Calculations on an antimony-for-silicon substitution (SbSi) (site 3 of 5) in Si5 Sn1 [P3m1, no. 156] (1 out of 20) with PBE yield an a of 4.055 angstrom, a lattice constant c of 9.816 angstrom, a mean dopant–neighbour distance over the 4 closest atoms of 2.634 angstrom and a ΔV$_{atom}$/V$_{atom}$ of 2.418 %.
With PBE, we obtain for C3 Hf2 Zr1 [C2/m, no. 12] an a of 5.722 angstrom, a unit cell dimension b of 9.906 angstrom, a lattice constant c of 3.303 angstrom, a D$_{calc}$ of 10.52 g/cm³, an average nearest-neighbor distance of 2.328 angstrom and an average distance from C to its 6 nearest neighbors of 2.335 angstrom.
Calculations on B2 In1 N3 [Cmc2$_{1}$, no. 36] with PBEsol yield an a of 2.779 angstrom, a unit cell dimension b of 16.16 angstrom and a lattice constant c of 4.424 angstrom.
Calculations on Ga3NPAs [P3m1] with PBEsol yield an a of 3.688 angstrom and a lattice constant c of 9.118 angstrom.
With PBEsol, we obtain for WMo3N4 [P-3m1] an a of 2.833 angstrom and a lattice constant c of 11.37 angstrom.
Calculations on PtPd2 [P-3m1] with PBEsol yield an a of 2.744 angstrom and a lattice constant c of 6.745 angstrom.
With PBEsol, we obtain for C2 Hf3 N2 Ti1 [R3m, no. 160] an a of 3.177 angstrom and a lattice constant c of 30.97 angstrom.
Calculations on Co1 S1 Sb1 [P2$_{1}$3, no. 198] with r2SCAN yield an a of 5.827 angstrom. Experiment gives it a = 5.844 Å (ullmannite type, high-pressure modification, 298 K).
Calculations on a chlorine-for-tellurium substitution (ClTe) in Cd3 Se3 Te1 Zn1 [P3m1, no. 156] (1 out of 4) with PBEsol yield an a of 4.301 angstrom, a lattice constant c of 14.10 angstrom, a mean dopant–neighbour distance over the 4 closest atoms of 2.715 angstrom and a ΔV$_{atom}$/V$_{atom}$ of 0.238 %.
Calculations on CaCdPb [P-62m] with PBEsol yield an a of 7.689 angstrom, a lattice constant c of 4.741 angstrom, a D$_{calc}$ of 7.382 g/cm³, an average nearest-neighbor distance of 3.073 angstrom and a smallest interatomic separation of 2.948 angstrom.
Calculations on an aluminum-for-silicon substitution (AlSi) in Ge3 Ir4 Si1 [R3, no. 146] (1 out of 4) with PBEsol yield an a of 6.858 angstrom, a lattice constant c of 8.326 angstrom, a mean dopant–neighbour distance over the 13 closest atoms of 2.792 angstrom and a ΔV$_{atom}$/V$_{atom}$ of 0.288 %.
With PBEsol, we obtain for LiLaIn6 [P4/mmm] an a of 4.648 angstrom and a lattice constant c of 8.969 angstrom.
Calculations on a carbon-for-nitrogen substitution (CN) in B3 Ca3 Li1 Mg1 N6 [R$\bar{3}$m, no. 166] (1 out of 12) with r2SCAN yield an a of 10.08 angstrom, a lattice constant c of 5.809 angstrom, an average distance from the dopant site to its nearest neighbor of 1.422 angstrom and a ΔV$_{atom}$/V$_{atom}$ of 1.398 %.
With PBEsol, we obtain for Ge2 Pt3 [Cmcm, no. 63] an a of 3.471 angstrom, a unit cell dimension b of 12.14 angstrom and a lattice constant c of 7.589 angstrom.
With r2SCAN, we obtain for W substituting for Zr in Hf2Zr2CN3 [R-3m] (1 in 8) an a of 3.234 angstrom, a lattice constant c of 31.53 angstrom, a mean dopant–neighbour distance over the 6 closest atoms of 2.292 angstrom and a ΔV$_{atom}$/V$_{atom}$ of -1.031 %.
With PBE, we obtain for a thallium-for-cadmium substitution (TlCd) (site 1 of 2) in Cd2 S5 Zn3 [Cm, no. 8] (1 out of 6) an a of 6.888 angstrom, a unit cell dimension b of 3.977 angstrom, a lattice constant c of 16.75 angstrom, a mean dopant–neighbour distance over the 4 closest atoms of 2.691 angstrom and a ΔV$_{atom}$/V$_{atom}$ of 1.662 %.